Calculated properties

Calculations on a (111) slab of iridium molybdenum oxide Ir2MoO6 [P4_2/mnm, No. 136] with r²SCAN yield a surface energy of 1.68 J/m^2.